A bismuth-on-aluminum substitution in ScAl3 (Pm-3m) (chemical potentials bounded by the elemental phases or spontaneous vacancy formation, competing compounds not considered) was studied in DFT (r2SCAN) (remark: not checked against measurements), where its heat of solution of bulk bismuth at the Al-rich limit equals 1.78 eV and its heat of solution of bulk bismuth at the Sc-rich limit equals 1.12 eV.

Interstitial K (K(i)) in ordered Ga0.25Al0.75P (P-43m) (atomically ordered alloy) was studied in hybrid DFT (HSE06), where its nearest-neighbor K-Al distance (charge state +1) equals 2.64 Å.